Simulation summary

HSE06 gives IrAlMgNaO$_{6}$ (R3, No. 146) a theoretical energy gap of 1.9 eV.

r2SCAN predicts that TcCoO$_{3}$ (R3c, No. 161) has a theoretical energy gap of 1.0 eV.

r2SCAN+rVV10 predicts that CrPoI (P2$_{1}$/m, No. 11) has a theoretical energy gap of 0.9 eV.

r2SCAN predicts that Co$_{2}$WNb (Pbcm, No. 57) has a theoretical energy gap of 0.0 eV.